Calculated properties

KTlSiSeS$_2$ (C2/m) / r2SCAN+rVV10 / shortest Si–S bond length: 2.09 Å / shortest Si–Se bond length: 2.23 Å / shortest Tl–S bond length: 2.99 Å / shortest K–S bond length: 3.23 Å
Ti3IrS8 (R-3m) / r2SCAN+rVV10 / shortest Ir–S bond length: 2.40 Å / shortest Ti–S bond length: 2.41 Å
RbKAgSb (P21/m) / r2SCAN+rVV10 / shortest Ag–Sb bond length: 2.69 Å / shortest K–Sb bond length: 3.56 Å / shortest Rb–K bond length: 3.65 Å
SrAg$_5$In$_7$ (Imm2) / r2SCAN / shortest Ag–In bond length: 2.86 Å / nearest-neighbour spacing d(Ag–Ag): 2.90 Å / nearest-neighbour spacing d(In–In): 2.99 Å / shortest Sr–In bond length: 3.43 Å
Na2CaUF8 (I-4m2) / r2SCAN+U / shortest U–F bond length: 2.29 Å / shortest Ca–F bond length: 2.36 Å / shortest Na–F bond length: 2.41 Å
Cs3Np3ZrSe8 (R-3m) / r2SCAN+rVV10 / shortest Zr–Se bond length: 2.74 Å / shortest Np–Se bond length: 2.92 Å / shortest Cs–Se bond length: 3.57 Å
Ca$_3$Ag$_2$Ga$_9$ (Immm) / r2SCAN / nearest-neighbour spacing d(Ga–Ga): 2.54 Å / shortest Ag–Ga bond length: 2.69 Å / shortest Ca–Ga bond length: 3.11 Å
Y$_4$RhSb (P2$_1$/m) / r2SCAN / shortest Y–Rh bond length: 2.68 Å / shortest Y–Sb bond length: 3.12 Å